DFT results

crystal	symmetry	case	theory	remark	result
Ag2SrGeSi	I4mm, No. 107	-	DFT-PBEsol	-	resistivity at 300 K 12 μΩ cm
CaAuO2	C2/m	-	DFT-PBEsol	without LO-TO splitting	top optical phonon 588 cm⁻¹
V3ZrS5Te3	P3m1	on the lattice of Hf3ZrS5Te3	HSE12s	-	largest spin moment on one atom 1.932 μB
ZnIn2SnN4	I-4	-	mBJ	-	calculated smallest direct gap 0.796 eV